First-principles data

Ni substituting for Pt in PtB (R-3m) (1 in 14) was studied in r²SCAN+rVV10 (remark: doubtful), where its N(E) within ~0.4 eV of EF equals 0.205 states/eV per atom. Pb₅Se₂Te₃ (Immm) was studied in hybrid DFT (HSE06), where its calculated VBM–CBM gap equals 0.93 eV. A (101̄0)-oriented surface of La₄AuAg₂Ga (R3̄m) (4.6 Å thick) was studied in hybrid DFT (HSE06) (remark: doubtful), where its N(E) within ~0.2 eV of EF equals 0.868 states/eV per atom. Within HSE06+D3, a two-dimensional crystal of Ge₂PtS₂Te₂ (C2/m) (thickness 1 layer) is found to have a cleaving energy of 0.27 J m-2. Within DFT (PBEsol), a neutral Fr vacancy defect (Vac_Fr) (8-fold site) in Fr₂AsP₂ (Fmmm) (30-atom supercell, referenced to the pure elements) is found to have a defect formation energy of 1.68 eV. Neutral Y on the Ba site (Y_Ba) in Ba₂YHfO₆ (Fm3̄m) (periodic cell with 40 atoms) was studied in hybrid DFT (HSE06), where its N(E) within ~0.4 eV of EF equals 0.492 states/eV per atom. Within rMS-RPBEl, Sr4STe3 (Cmmm) is found to have a calculated VBM–CBM gap of 2.01 eV. Within r²SCAN+SOC, a (111)-oriented surface of tantalum dihydride (Fm3̄m) (20.8 Å thick) is found to have a surface energy γ of 1.02 J m-2. Within MS-B86bl, Rb3K2AgSb2 (R-3m) (remark: doubtful) is found to have a mh* (harmonic average over directions) of 1.085 m_e. A neutral Cr vacancy defect (Vac_Cr) in CrAsSe (P2₁3) (periodic cell with 24 atoms) was studied in N12-SX, where its calculated largest gap near EF equals 1.065 eV, its calculated HOMO-LUMO energy gap ΔEHL equals 1.065 eV, its total spin moment ms of the cell equals 18 Bohr magnetons and its largest local magnetic moment (spin contribution) equals 2.915 Bohr magnetons. Al substituting for Si (site 2 of 2) in CaZrMn4Si4 (P4/mmm) (1 in 16) was studied in DFT (PBEsol) (remark: doubtful: the average over energy may be far from the value at the Fermi level itself, and can even change the other way), where its spin polarization near EF equals 1.73 %. Within DFT (r2SCAN), a (101)-oriented surface of Nb₄WSi₃ (I4/mcm) (9.0 Å thick) is found to have a surface energy γ of 2.39 J m-2.